DFT results

| compound | space group | system | method | perpendicular strain ε⊥ along the (0001) normal [%] |
|---|---|---|---|---|
| WMoS3Te | P3m1 | -3% biaxial strain in the (0001) plane | PBE+D3(BJ) | 1.100 |
| bromellite (beryllium oxide) | - | +1.2% biaxial strain in the (0001) plane | DFT-PBE | -0.436 |
| layered LiCoO2 | R-3m | +2% biaxial strain in the (0001) plane | DFT-PBE | -1.172 |
| delta-MoN | P63mc | +1.5% biaxial strain in the (0001) plane | DFT-r2SCAN | -0.904 |
| Al3As2Sb | P3m1, #156 | +1% biaxial strain in the (0001) plane | DFT-r2SCAN | -0.419 |
| Co3Sn2S2 | R-3m | +1% biaxial strain in the (0001) plane | DFT-PBE | -0.580 |
| Ge2BiSbTe5 | R3m | +1.6% biaxial strain in the (0001) plane | rev-vdW-DF2 | -1.420 |
| GeSi2 | P-3m1 | +1% biaxial strain in the (0001) plane | DFT-PBEsol | -0.405 |